DFT results

With DFT-PBEsol, we obtain for the (10-11) surface of Co2PtNi2 [R-3m] (8.9 Å film) a surface energy σ of 2.37 J m⁻².
Calculations on the (010) facet of RuNi5 [Pmmn] (7.5 Å thick) with HISS yield a calculated electronic band gap of 0.00 eV.
Calculations on Sn at the Ti position (Sn(Ti)) in TiVO3 [R-3] (substituted fraction x = 1/8) with r2SCAN+rVV10 yield a net spin magnetization integrated over the cell of 0.000 μB and a maximum site-projected spin moment of 2.060 μB.
With DFT-HSE06, we obtain for a neutral Ba vacancy (site 1 of 2) in BaWN3 [P1] (30-atom cell) (remark: doubtful) a calculated largest gap near EF of 1.233 eV.